First-principles data

## FeCo2PtN [P4/mmm]
DFT-LDA results
density of states within about 0.2 eV of the Fermi level: 0.950 states/eV per atom
spin polarisation near the Fermi level: -51.44 %
largest spin moment on one atom: 2.454 μB

## Mg3Ru2In2 [R-3m]
r2SCAN meta-GGA results
density of states within about 0.2 eV of the Fermi level: 0.350 states/eV per atom
shear modulus (Hill average): 45.98 GPa
Young's modulus (Hill average): 117.8 GPa
elastic constant C11: 185.8 GPa
elastic constant C12: 96.42 GPa
elastic constant C13: 26.34 GPa

## Cd3BeS3Se [P4/mmm]
r2SCAN meta-GGA results
density of states within about 0.2 eV of the Fermi level: 0.072 states/eV per atom

## 1T-TaS2 [P-3m1]
LAK results
density of states within about 0.2 eV of the Fermi level: 0.487 states/eV per atom
mean Fermi velocity: 5.489 10⁵ m/s